Simulation summary

At the r2SCAN level, Ta2NiRhB2 [Pmn21] shows a V/N of 12 Å^3/atom.
At the HSE06 level, orthorhombic NaCd₂GaTe₄ [Pmn2₁] shows a computed lowest direct bandgap of 1.84 eV and a bandgap calculated with spin–orbit coupling (SOC) of 1.57 eV.
According to HSE06, orthorhombic ordered Rb₃LiCu₂Te₁.₅S₁.₅ [Amm2] has a computed lowest direct bandgap of 2.67 eV.
At the r2SCAN level, rhombohedral Li₉Ta₁₁N₁₆ [R3̄m] shows a net magnetic moment μ of 0.0 Bohr magnetons per atom.
According to r2SCANh, rhombohedral TlBi₇Sc₈(BO₃)₁₆ [R3̄] has a computed bandgap of 3.4 eV.
According to HSE06, hexagonal NaCuTe [P6₃/mmc] has a computed bandgap of 1.7 eV.
According to r2SCAN, monoclinic Ba₁₂V₄O₁₉ [C2/m] (remark: the magnetic order is undecided) has a largest atomic magnetic moment of 0.85 μ_B, a magnetisation μ0M of 0.07 T, a magnitude of the spin polarization at the Fermi level of 100 % and a ferromagnetic stabilization energy relative to the lowest competing magnetic order of 1 meV per magnetic atom.
According to r2SCAN+rVV10, Ba2SiS3F2 [Pnma] has a rigidity modulus of 26 GPa and a modulus of elasticity in tension of 67 GPa.
At the r2SCAN level, a neutral vacant O site (Va_O) in tetragonal Sr₄Ga₂HfWO₁₂ [P4/m] shows a change in total cell magnetization due to one vacancy of 0.00 μ_B.
At the r2SCAN level, rhombohedral NiZr₈As₄Te₈ [R3̄m] shows a rigidity modulus of 37 GPa and a modulus of elasticity in tension of 91 GPa.
At the HSE06 level, monoclinic Mg₄CdIn₂Ga₄O₈(PO₄)₄ [C2/m] shows a computed bandgap of 4.4 eV.
According to r2SCAN, tetragonal MgZr₄ [I4/m] has a rigidity modulus of 36 GPa and a modulus of elasticity in tension of 94 GPa.
At the r2SCAN level, orthorhombic CuAsTe [Pbcn] shows a net magnetic moment μ of 0.0 Bohr magnetons per atom.
At the r2SCAN+rVV10 level, orthorhombic BaCu₂ZrS₄ [P222₁] shows a crystallographic density Dx of 4.04 g/cm3, an energy relative to competing phases of 120 meV/atom and an atomization energy per atom of 4.93 eV per atom.
According to HSE06, Ca3Au4(BF4)2F24 [P3] has a computed lowest direct bandgap of 4.23 eV.
At the DD-RSH-CAM with spin-orbit coupling level, monoclinic Cs₂Rb₃Sr₂Ta₂O₈F₃ [C2] shows a computed bandgap of 7.8 eV.